Compound	Space group	System	measured	Theory	Formation energy from the elements [eV/atom]
CsTc3Te3	#176	-	-	DFT (PBEsol)	-0.32
F7KSb2	#12	-	-	r2SCAN meta-GGA	-2.60
B2CaH8	#118	-	-	HSE06 hybrid DFT	-0.36
AgC6Cs2Ga	#38	-	-	r2SCAN meta-GGA	0.40
PTe3	#166	-	-	r2SCAN+rVV10	0.20
NaNi3O6	P-31m	-	-	r2SCAN meta-GGA	-1.15
Cl2Sr	#62	-	Cl2Sr (Fm-3m): formation enthalpy = -828.4 kJ/mol (298 K)	DFT (PBE)	-2.54
Cl4H8Si5	#82	-	-	r2SCAN+D4	-0.42
Cs2F6Pb	#164	-	-	DFT (PBE)	-2.43
InKTe2	#122	-	-	r2SCAN+rVV10	-0.81
Ta2Ni5	C2/m	-	-	DFT (PBE)	-0.34
MgMn2Ni6	#69	-	-	r2SCAN+rVV10	-0.07
Hg2O	#14	-	-	DFT (PBEsol)	-0.21
CdLi2O2	#43	-	-	r2SCAN meta-GGA	-1.64
F5IOs	#12	-	-	r2SCAN meta-GGA	-1.61
ClCrO	#59	-	formation enthalpy = -139 kcal/mol	PBE+U	-1.93
Na2NiFeO4	P2/m	-	-	r2SCAN+U	-1.56
KCrCl3	C2/c	-	KCrCl3 (phase not stated): formation enthalpy = -203.7 kcal/mol	r2SCAN+U+rVV10	-1.73
K3Ag3Sb2	R-3m	-	-	r2SCAN meta-GGA	-0.43
Mg2MnCrTe4	I-42m	-	-	DFT (PBE)	-0.37
Co4Sc3Si4	#71	NM calculation	-	r2SCAN meta-GGA	-0.68
Au3F13K4	#83	-	-	r2SCAN meta-GGA	-1.94
ordered Cs0.25Li0.75MnSb	#107	-	-	r2SCAN+rVV10	-0.48
Ba4I2O3	#72	-	-	r2SCAN meta-GGA	-2.63